When the gas-phase reaction AlF3(PMe3) → AlF3 + PMe3 is calculated with PBE0-D3(BJ), the R(Al-P_LG) in the reactant, LG = leaving group is 2.419 Å, the total Wiberg-Mayer bond order to the leaving ligand is 0.57, the relaxed force constant of the breaking bond is 111 N/m, the q_Bader(LG), reactant (LG = leaving group) is 0.11 e and the unrelaxed electronic dissociation energy is 214 kJ mol⁻¹.